Simulation summary

[r2SCAN meta-GGA] amorphous In-Ga oxide (In:Ga = 1:2), O atom (bonded to 3 Ga; 3.12 Å from the defect) at an O vacancy with one H 3.4 Å away (charge +1; as H on metal; the missing O was bonded to 1 In and 3 Ga; the metals nearest to the vacant site are Ga at 1.8 Å, Ga at 2.0 Å, Ga at 2.2 Å, In at 2.7 Å and Ga at 3.3 Å) (remark: not checked against measurements; a learned potential made the glass; without the cell's charged background, about 0.2 eV higher per unit of positive charge; with the core hole its sign may differ): O 1s binding energy shift in the initial-state approximation, relative to the O mean in the pristine film = 0.17 eV, initial-state O 1s core-level binding energy shift relative to the same atom in the defect-free structure = 0.43 eV
[r2SCAN+rVV10//rev-vdW-DF2] atomic Br adsorbate on the Si termination of Mo3Si(110) after preadsorption of O to an areal density of 11.8 atoms/nm², slab area 1.35 × 10⁻¹⁴ cm² per cell (remark: the same calculation in rev-vdW-DF2 missed its lab check on clean surfaces; the surface itself rearranges; the layer has a lower arrangement that the search missed): E_ads (negative if bound) = -3.00 eV
[r2SCAN + T-matrix and Boltzmann transport] aluminum arsenide, Ta at the Al position (Ta_Al), q = +2, defect density 1×10²⁰ cm⁻³, without phonon-carrier scattering (remark: this method missed its lab check on dopants that give free carriers; the defect's scattering is probably a little low): lattice thermal conductivity (LTC) at T = 200 K = 33.8 W m⁻¹ K⁻¹, lattice thermal conductivity (LTC) at T = 400 K = 21.5 W m⁻¹ K⁻¹, lattice thermal conductivity (LTC) at T = 600 K = 16.3 W m⁻¹ K⁻¹
[r2SCAN meta-GGA] dinickel silicide (Pnma), B interstitial (B_i), another low-lying configuration, boron surrounded by 6 nickel and 3 silicon atoms, 1.30 Å from the nearest silicon position in the pristine host (remark: rough, from a coarse k-mesh): relaxation volume = 8.6 Å3
[rev-vdW-DF2] dissociation of adsorbed CO2 into CO* and O* on Al-terminated NiAl(100): length of the breaking O-C bond in the transition state = 2.17 angstrom, imaginary frequency of the transition state (magnitude, rigid slab) = 168 cm^-1, net Bader charge on the adsorbate in the activated complex = -2.52 e, ΔE_ZPE‡ for the forward reaction = -0.07 eV
[HSE06 on r2SCAN geometries] gallium zinc oxide (amorphous, 5 Ga per 1 Zn), Ga atom (bonded to 4 O; 2.48 Å from the defect) at interstitial H (charge +1; as a hydroxyl; nearest metals Ga at 2.4 Å, Ga at 2.5 Å, Ga at 2.7 Å, Ga at 3.1 Å and Ga at 3.4 Å) (remark: such values missed their lab check; a learned potential made the glass; includes a lasting rearrangement of the glass): NQCC C_Q for Ga-71 = 13.0 MHz
[r2SCAN meta-GGA] monoclinic gallium oxide, Ca–Fe complex (Ca_Ga–Fe_Ga), lowest-energy structure taken separately for each charge (remark: not checked against measurements): relaxation volume in charge state -1 with the Fermi level at the valence band maximum = 14.7 Å3, defect relaxation volume in charge state -1 at EF = E_CBM = 7.4 Å3
[DD-PBE0 on r2SCAN geometries] interstitial Mo atom in normal-density a-SiO2 generated by bond switching, q = +1, EF = Eg/2 above the VBM, average of the lowest-energy sites of all cells (remark: not checked against measurements; the glass is a bond-switching model): solution energy referenced to the isolated Mo atom = -1.93 eV
[HSE06 at r2SCAN's lattice] 4H-SiC (P63mc), P on Si's site next to a vacancy of C, 4H polytype, charge +2, C3v symmetry: mean separation of the defect's phosphorus atom from 3 neighbouring carbon atoms = 1.814 angstrom
[HSE06 hybrid DFT] magnesium oxide, Na–Ti complex (Na_Mg–Ti_Mg), charge 0, spin 1/2, about Cs symmetry, nucleus: O with 5 Mg at 2.11 to 2.13 Å and 1 Ti at 2.12 Å, 2.12 Å from the atom with the most spin: isotropic part of the ¹⁷O hyperfine tensor = 0.98 MHz, electron–nuclear dipolar coupling constant T for ¹⁷O (A∥ = A_iso + 2T) = -3.27 MHz, ¹⁷O quadrupole coupling constant = -0.71 MHz, EFG asymmetry (Vxx − Vyy)/Vzz = 0.54, Voronoi spin population of the atom = 0.023 electrons, integrated p spin density inside the atomic PAW sphere = 0.007 electrons
[r2SCAN+rVV10//rev-vdW-DF2] MoO2F2 adsorbed on the Mo(110) surface precovered with 23.2 × 10^14 B atoms/cm², slab area 1.12 × 10⁻¹⁴ cm² per cell (remark: the same calculation in rev-vdW-DF2 missed its lab check on clean surfaces; it may split as it lands): E_ads − E_ads(clean surface), positive if weaker = 2.56 eV
[r2SCAN meta-GGA] indium zinc oxide (amorphous, 1 In per 3 Zn), metal atom (of those within 4 Å) whose 1s level changes most at interstitial H (charge +1) (remark: such values missed their lab check; a learned potential made the glass; some sites include a lasting rearrangement of the glass): zinc-67 quadrupolar coupling magnitude C_Q averaged across 25 sites where the atom is zinc = 26.8 MHz, unsigned ⁶⁷Zn QCC (C_Q), min. over 25 Zn sites = 7.5 MHz, ⁶⁷Zn NMR quadrupolar coupling magnitude abs(C_Q), highest of 25 Zn sites = 56.5 MHz, SD (1σ) of abs(C_Q) for ⁶⁷Zn over 25 Zn sites = 14.5 MHz, magnitude of the ⁶⁷Zn quadrupole coupling constant C_Q (e²qQ/h), mean of 5 sites bonded to 3 O = 49.8 MHz, magnitude of the ⁶⁷Zn quadrupole coupling constant C_Q (e²qQ/h), mean of 20 sites bonded to 4 O = 21.1 MHz